bare cubic TaN(100), distorted, surface Ta atom (bonded to H and 4 N, and to Si of the adsorbate; 0.5 Å below the adsorbate-free surface's top heavy atom; one of 2 alike) beside reacted trisilylamine (split into SiH2 (on N and Ta), 3 × H (on Ta) and H4NSi2 (on N and Ta)), coverage 0.65 per nm²; r²SCAN ΔSCF on r²SCAN+rVV10 geometries (remark: its lab check passed, but had no case like this; the thin slab distorts; the surface is metastable, as it has a lower form; the slab is probably too thin, so it may be 0.4 eV off; other products may be lower); Ta 4f7/2 chemical shift referenced to the substrate's own Ta 4f7/2 line -0.77 eV; Ta 4f7/2 XPS shift due to initial-state effects, measured from the substrate's own peak -1.00 eV; relaxation contribution to the Ta 4f7/2 chemical shift with respect to the substrate peak 0.23 eV
α-cristobalite SiO2(101) with 4.9 single silanols per nm², Ta atom (in Cl3HOTa; bonded to O and 3 Cl, and to 2 O of the surface) of the adsorbed product of the step O-TaCl4* + H2O → O-TaCl3(OH)* + HCl (earlier: TaCl5 binds at O-H and loses Cl as HCl), coverage 0.61 per nm²; r²SCAN ΔSCF on r²SCAN+rVV10 geometries (remark: not checked against measurements; the product may have lower forms; less sure for a transition metal in a compound); tantalum 4f7/2 core-electron binding energy shift (ΔCEBE) from Ta bonded to 5 Cl in gaseous TaCl5 -0.61 eV; initial-state term of ΔEB(Ta 4f7/2) relative to Ta attached to 5 Cl in TaCl5 gas -0.09 eV; Ta 4f7/2 final-state shift (screening part only) vs. Ta bonded to 5 Cl in TaCl5(g) -0.52 eV